First-principles data

Q: What does r2SCANh give for Cl1 H1 Na2 (P4/mmm)?
A: The calculated electronic band gap is 4.61 eV.